DFT results

Q: What does r2SCAN give for a (101̄3)-oriented Ru₂Zr surface in P6₃/mmc, #194?
A: The specific surface energy is 2.5 J/m2.

Task: estimate the r2SCAN result for a (210)-oriented Heusler Co₂MnSi surface.
Answer: specific surface energy 2.6 J/m2

Q: What does r²SCAN+rVV10 give for the (01-11) surface of SrCaIn4Sb2As2 in P-3m1?
A: The specific surface energy is 0.8 J/m2.

Task: estimate the r2SCAN result for the (001) surface of Hf3Au4Sn4 in I-42m (remark: may be polar).
Answer: specific surface energy 1.4 J/m2

Q: What does r2SCAN give for a (101)-oriented AlCoGa surface in Pnma, #62 (no spin)?
A: The specific surface energy is 1.4 J/m2.

Q: What does r2SCAN give for the (21-31) surface of La6IrO12 in R-3?
A: The specific surface energy is 0.8 J/m2.

Task: estimate the r2SCAN result for a (110)-oriented C₃Nb₂Zr surface in P4/nmm, #129.
Answer: specific surface energy 1.5 J/m2

Task: estimate the r2SCAN result for a (110)-oriented CoFe₂Rh surface in P4/mmm, #123.
Answer: specific surface energy 2.3 J/m2

Task: estimate the PBEsol result for the (10-12) surface of Ti5PS4 in P-6m2.
Answer: specific surface energy 1.8 J/m2

Q: What does r2SCAN give for a (201)-oriented Hg₂Mg₄Si surface in P4/mmm, #123?
A: The specific surface energy is 0.7 J/m2.

Task: estimate the r2SCAN result for a (031)-oriented Ge₅O₁₂Pb surface in P2, #3.
Answer: specific surface energy 1.1 J/m2

Task: estimate the r2SCAN result for a (112̄0)-oriented AlC₃NSi₃ surface in P3m1, #156.
Answer: specific surface energy 2.8 J/m2

Task: estimate the r²SCAN+rVV10 result for the (10-11) surface of LiGa6Si in R-3m.
Answer: specific surface energy 1.1 J/m2

Task: estimate the r2SCAN result for a (0001)-oriented Al₃Fe₂V surface in P3̄m1, #164.
Answer: specific surface energy 1.7 J/m2

Task: estimate the r2SCAN result for the (001) surface of ScGeO in P4/nmm.
Answer: specific surface energy 1.1 J/m2

Task: estimate the r²SCAN+rVV10 result for a (101̄7)-oriented ordered Sb₂Se₂.₅S₀.₅ surface in R3m, #160.
Answer: specific surface energy 0.3 J/m2

Q: What does r2SCAN give for the (001) surface of HfTiO4 in P21?
A: The specific surface energy is 1.3 J/m2.

Q: What does r²SCAN+U give for a (120)-oriented orthorhombic BiFeO₃ surface?
A: The specific surface energy is 0.8 J/m2.

Q: What does r2SCAN give for a (101)-oriented GaGeO₆SiTl surface in I4₁/a, #88 (remark: perhaps lowered by a distortion)?
A: The specific surface energy is 1.0 J/m2.

Q: What does r2SCAN give for a (211)-oriented As₂Mg surface in I4₁22, #98 (remark: may be polar)?
A: The specific surface energy is 0.7 J/m2.

Q: What does r2SCAN give for the (102) surface of Al2GeTe in I-42d?
A: The specific surface energy is 0.7 J/m2.

Task: estimate the r²SCAN+rVV10 result for the (011) surface of (B2P3H12)(BF4) in P1.
Answer: specific surface energy 0.1 J/m2

Q: What does r2SCAN give for the (11-20) surface of TaNb2Mo3 in P-3m1?
A: The specific surface energy is 2.8 J/m2.

Task: estimate the r2SCAN result for a (321)-oriented Os₃RuSi₄ surface in Im3̄m, #229.
Answer: specific surface energy 2.1 J/m2

Task: estimate the r2SCAN result for a (001)-oriented C₈Na₅S₂ surface in Imm2, #44.
Answer: specific surface energy 0.2 J/m2

Q: What does r²SCAN+rVV10 give for a (201̄)-oriented B₂F₇NO surface in P2₁, #4 (remark: perhaps lowered by a distortion)?
A: The specific surface energy is 0.2 J/m2.

Task: estimate the r2SCAN result for a (031)-oriented HfMoV surface in Imma, #74.
Answer: specific surface energy 2.8 J/m2

Q: What does r2SCAN give for a (010)-oriented Al₂CoHf surface in Cmcm, #63 (no spin)?
A: The specific surface energy is 2.1 J/m2.

Task: estimate the r²SCAN+U result for a (112̄0)-oriented HMo₃O₈Sc surface in P6₃mc, #186.
Answer: specific surface energy 1.4 J/m2

Task: estimate the r2SCAN result for the (102) surface of Al2SnTe in I-42d.
Answer: specific surface energy 0.6 J/m2

Task: estimate the r²SCAN+rVV10 result for a (100)-oriented BiInS surface in C2/m, #12.
Answer: specific surface energy 0.2 J/m2

Task: estimate the r2SCAN result for a (11̄1)-oriented Ge₃Hf₄O₁₆Rb₄ surface in P1, #1.
Answer: specific surface energy 0.7 J/m2